DFT results

LiAgAl₂S₄ (I4̄2m, No. 121) / DFT-LDA / ⟨ε∞⟩ 5.174 / zero-frequency electronic refractive index (directional average) 2.275 / signed birefringence (nε − nω) 0.034
HfMoGe (Pnma, No. 62), -1% biaxial strain in the (010) plane / SevenNet-0 (machine-learned potential) / atomic volume 17 Å³/atom
TaTiZnGa (I4̄m2, No. 119) / rev-vdW-DF2 / atomic volume 16 Å³/atom
SrBeSbH (P3m1, No. 156), +1.5% uniaxial strain along [0001] / HSE / lowest zone-center optical phonon frequency (negative if imaginary) 118.5 cm⁻¹